First-principles data

Task: estimate the r2SCAN result for an a-Hf0.9La0.1O1.95/Si3Ge stack (remark: a learned potential made the glass; this method failed its lab check).
Answer: mass density of the insulator 8.592 g cm⁻³ and optical dielectric constant of the insulator 4.111

Q: What does r2SCAN give for an a-In0.7Si0.3ON0.43/Ge stack (remark: a learned potential made the glass; this method failed its lab check)?
A: The mass density of the insulator is 5.391 g cm⁻³.